First-principles data

Compound, Symmetry, Functional, Result
SrCeTi2O6, I-42m, r2SCAN+U, average QTAIM charge of Sr 1.61 e; average QTAIM charge of Ce 2.14 e; average QTAIM charge of Ti 2.22 e; average QTAIM charge of O -1.36 e
tetragonal Mn2CoPtN, "P4/mmm, tetragonal", r²SCAN, average QTAIM charge of Mn 1.11 e; average QTAIM charge of Co 0.59 e; average QTAIM charge of Pt -1.30 e; average QTAIM charge of N -1.51 e
CeNi4PdH7, F-43m, r²SCAN, average QTAIM charge of Ce 1.67 e; average QTAIM charge of Ni 0.12 e; average QTAIM charge of Pd 0.09 e; average QTAIM charge of H -0.32 e
tetragonal CoGeON, "P4/mmm, tetragonal", r²SCAN, average QTAIM charge of Co 1.12 e; average QTAIM charge of Ge 1.71 e; average QTAIM charge of O -1.31 e; average QTAIM charge of N -1.52 e